First-principles data

We ran PBE+D3(BJ) on the (110) face of rock-salt quicklime (film thickness 13.7 Å) and found that its ionization potential is 3.65 eV.
We ran PBE on the (100) face of Ge3Si2Sn (#119) (4.1-Å-thick slab passivated with hydrogen) and found that its ionization potential is 4.62 eV.
When the (11-20) face of ordered MgS0.5Se0.5 (#156) (film thickness 6.2 Å) is calculated with PW91, the ionization potential is 6.14 eV.
When a 2D sheet of Hf3S4Se2 (#8) (1 layer thick) is calculated with PBE (remark: doubtful), the ionization potential is 5.88 eV.